Computed values

Formula & Symmetry & Case & Theory & Result \\
\hline
Zr2B2N & R-3m & spin-orbit: if heavy & r²SCAN & phonon-limited resistivity at 300 K along the best direction in r2SCAN, with any correction for spin-orbit coupling 12.08 μΩ cm; ratio of the highest to the lowest resistivity by direction in r2SCAN, with any correction for spin-orbit coupling 1.06; phonon-limited resistivity at 77 K by Ziman's formula in r2SCAN, with any correction for spin-orbit coupling 0.82 μΩ cm; rise of the phonon-limited resistivity with temperature at 300 K in r2SCAN, with any correction for spin-orbit coupling 0.470 % per K; Drude lifetime of the electrons at 300 K in r2SCAN, with any correction for spin-orbit coupling 11.3 fs; plasma energy in r2SCAN, with any correction for spin-orbit coupling 5.88 eV \\
trigonal Zr$_{6}$CO$_{2}$ & P$\bar{3}$1m, No. 162 & - & r²SCAN & phonon-limited resistivity at 300 K along the best direction in r2SCAN, with any correction for spin-orbit coupling 126.57 μΩ cm \\
cubic LiNi$_{2}$Si & Fm$\bar{3}$m, No. 225 & spin-orbit: if heavy & r²SCAN & phonon-limited resistivity at 300 K along the best direction in r2SCAN, with any correction for spin-orbit coupling 6.22 μΩ cm; ratio of the highest to the lowest resistivity by direction in r2SCAN, with any correction for spin-orbit coupling 1.00; phonon-limited resistivity at 77 K by Ziman's formula in r2SCAN, with any correction for spin-orbit coupling 0.80 μΩ cm; rise of the phonon-limited resistivity with temperature at 300 K in r2SCAN, with any correction for spin-orbit coupling 0.384 % per K; Drude lifetime of the electrons at 300 K in r2SCAN, with any correction for spin-orbit coupling 16.1 fs; plasma energy in r2SCAN, with any correction for spin-orbit coupling 6.98 eV \\
orthorhombic Sc$_{3}$TiN$_{4}$ & Cmmm, No. 65 & spin-orbit: if heavy & r²SCAN & phonon-limited resistivity at 300 K along the best direction in r2SCAN, with any correction for spin-orbit coupling 13.56 μΩ cm; ratio of the highest to the lowest resistivity by direction in r2SCAN, with any correction for spin-orbit coupling 1.18; phonon-limited resistivity at 77 K by Ziman's formula in r2SCAN, with any correction for spin-orbit coupling 0.73 μΩ cm; rise of the phonon-limited resistivity with temperature at 300 K 0.494 % per K; Drude lifetime of the electrons at 300 K in r2SCAN, with any correction for spin-orbit coupling 14.9 fs; plasma energy in r2SCAN, with any correction for spin-orbit coupling 4.69 eV \\
Ni4Al3Ge & Im-3m & spin-orbit: if heavy & r²SCAN & phonon-limited resistivity at 300 K along the best direction in r2SCAN, with any correction for spin-orbit coupling 8.29 μΩ cm; ratio of the highest to the lowest resistivity by direction in r2SCAN, with any correction for spin-orbit coupling 1.00; phonon-limited resistivity at 77 K by Ziman's formula in r2SCAN, with any correction for spin-orbit coupling 1.26 μΩ cm; rise of the phonon-limited resistivity with temperature at 300 K in r2SCAN, with any correction for spin-orbit coupling 0.366 % per K; Drude lifetime of the electrons at 300 K in r2SCAN, with any correction for spin-orbit coupling 13.4 fs; plasma energy in r2SCAN, with any correction for spin-orbit coupling 6.63 eV \\
orthorhombic LiTi$_{3}$N$_{4}$ & Cmmm, No. 65 & spin-orbit: if heavy & r²SCAN & phonon-limited resistivity at 300 K along the best direction in r2SCAN, with any correction for spin-orbit coupling 20.90 μΩ cm; ratio of the highest to the lowest resistivity by direction in r2SCAN, with any correction for spin-orbit coupling 1.05; phonon-limited resistivity at 77 K by Ziman's formula in r2SCAN, with any correction for spin-orbit coupling 1.26 μΩ cm; rise of the phonon-limited resistivity with temperature at 300 K 0.479 % per K; Drude lifetime of the electrons at 300 K in r2SCAN, with any correction for spin-orbit coupling 10.4 fs; plasma energy in r2SCAN, with any correction for spin-orbit coupling 4.68 eV \\
cubic Y$_{4}$SiSe$_{3}$ & Pm$\bar{3}$m, No. 221 & spin-orbit: if heavy & r²SCAN & phonon-limited resistivity at 300 K along the best direction in r2SCAN, with any correction for spin-orbit coupling 25.70 μΩ cm; ratio of the highest to the lowest resistivity by direction in r2SCAN, with any correction for spin-orbit coupling 1.00; phonon-limited resistivity at 77 K by Ziman's formula in r2SCAN, with any correction for spin-orbit coupling 4.21 μΩ cm; rise of the phonon-limited resistivity with temperature at 300 K in r2SCAN, with any correction for spin-orbit coupling 0.358 % per K; Drude lifetime of the electrons at 300 K 10.3 fs; plasma energy in r2SCAN 4.30 eV \\
NiGaSi & F-43m & spin-orbit: if heavy & r²SCAN & phonon-limited resistivity at 300 K along the best direction in r2SCAN, with any correction for spin-orbit coupling 7.44 μΩ cm; ratio of the highest to the lowest resistivity by direction in r2SCAN, with any correction for spin-orbit coupling 1.00; phonon-limited resistivity at 77 K by Ziman's formula in r2SCAN, with any correction for spin-orbit coupling 0.92 μΩ cm; rise of the phonon-limited resistivity with temperature at 300 K in r2SCAN, with any correction for spin-orbit coupling 0.384 % per K; Drude lifetime of the electrons at 300 K in r2SCAN, with any correction for spin-orbit coupling 11.0 fs; plasma energy in r2SCAN, with any correction for spin-orbit coupling 7.73 eV \\
tetragonal Pd$_{2}$AgZn & P4/mmm, No. 123 & spin-orbit: if heavy & r²SCAN & phonon-limited resistivity at 300 K along the best direction in r2SCAN, with any correction for spin-orbit coupling 2.74 μΩ cm; ratio of the highest to the lowest resistivity by direction in r2SCAN, with any correction for spin-orbit coupling 1.07; phonon-limited resistivity at 77 K by Ziman's formula in r2SCAN, with any correction for spin-orbit coupling 0.50 μΩ cm; rise of the phonon-limited resistivity with temperature at 300 K in r2SCAN, with any correction for spin-orbit coupling 0.353 % per K; Drude lifetime of the electrons at 300 K 40.4 fs; plasma energy in r2SCAN 6.58 eV \\
rhombohedral Cr$_{3}$Tc$_{2}$C$_{4}$ & R3m, No. 160 & spin-orbit: if heavy & r²SCAN & phonon-limited resistivity at 300 K along the best direction in r2SCAN, with any correction for spin-orbit coupling 22.77 μΩ cm; ratio of the highest to the lowest resistivity by direction in r2SCAN, with any correction for spin-orbit coupling 1.09; phonon-limited resistivity at 77 K by Ziman's formula in r2SCAN, with any correction for spin-orbit coupling 1.36 μΩ cm; rise of the phonon-limited resistivity with temperature at 300 K 0.479 % per K; Drude lifetime of the electrons at 300 K in r2SCAN, with any correction for spin-orbit coupling 13.9 fs; plasma energy in r2SCAN, with any correction for spin-orbit coupling 3.88 eV \\
hexagonal Sc$_{3}$N$_{2}$S & P6$_{3}$/mmc, No. 194 & spin-orbit: if heavy & r²SCAN & phonon-limited resistivity at 300 K along the best direction in r2SCAN, with any correction for spin-orbit coupling 11.86 μΩ cm; ratio of the highest to the lowest resistivity by direction in r2SCAN, with any correction for spin-orbit coupling 33.28; phonon-limited resistivity at 77 K by Ziman's formula in r2SCAN, with any correction for spin-orbit coupling 0.67 μΩ cm; rise of the phonon-limited resistivity with temperature at 300 K in r2SCAN, with any correction for spin-orbit coupling 0.481 % per K; Drude lifetime of the electrons at 300 K in r2SCAN, with any correction for spin-orbit coupling 22.9 fs; plasma energy in r2SCAN 3.49 eV \\
ScTi3N4 & Pm-3m & spin-orbit: if heavy & r²SCAN & phonon-limited resistivity at 300 K along the best direction in r2SCAN, with any correction for spin-orbit coupling 18.77 μΩ cm; ratio of the highest to the lowest resistivity by direction in r2SCAN, with any correction for spin-orbit coupling 1.00; phonon-limited resistivity at 77 K by Ziman's formula in r2SCAN, with any correction for spin-orbit coupling 1.52 μΩ cm; rise of the phonon-limited resistivity with temperature at 300 K in r2SCAN, with any correction for spin-orbit coupling 0.433 % per K; Drude lifetime of the electrons at 300 K in r2SCAN, with any correction for spin-orbit coupling 5.6 fs; plasma energy in r2SCAN, with any correction for spin-orbit coupling 6.79 eV \\